Simulation summary

r2SCAN predicts that HfNiAc2O6 [P21/c, #14] has a largest atomic moment of 1.66 μB, a magnetisation of 0.00 T and a lead of parallel spins over the best other order of -2 meV per magnetic atom.
r2SCAN+U predicts that Pb2VTcO6 [Cc] has a largest atomic moment of 1.51 μB, a magnetisation of 0.26 T, a size of the spin polarisation at Fermi level of 44 % and a lead of parallel spins over the best other order of 2 meV per magnetic atom.
r2SCAN+U gives Co2KO3 [P21, #4] a largest atomic moment of 2.71 μB, a magnetisation of 0.00 T and a lead of parallel spins over the best other order of -142.5 meV per magnetic atom.
PBE predicts that CrNiNaF6 [R3, #146] has a largest atomic moment of 2.36 μB, a magnetisation of 0.00 T and a lead of parallel spins over the best other order of -3 meV per magnetic atom.
PBE gives CoFeHf2As2 [I-42d, #122] a largest atomic moment of 0.88 μB, a magnetisation of 0.11 T, a size of the spin polarisation at Fermi level of 85 % and a lead of parallel spins over the best other order of 21 meV per magnetic atom.
r2SCAN predicts that spinel LiTi2O4 [Fd-3m] has a largest atomic moment of 0.20 μB, a magnetisation of 0.09 T, a size of the spin polarisation at Fermi level of 23 % and a lead of parallel spins over the best other order of 4 meV per magnetic atom.
r2SCAN predicts that Sr2RhOsO6 [I4/m] has a largest atomic moment of 1.26 μB, a magnetisation of 0.28 T and a lead of parallel spins over the best other order of 9 meV per magnetic atom.
r2SCAN+U+rVV10 predicts that potassium trichloronickelate(II) (KNiCl3) [Pm-3m, #221] has a largest atomic moment of 1.63 μB, a magnetisation of 0.00 T and a lead of parallel spins over the best other order of -149.3 meV per magnetic atom.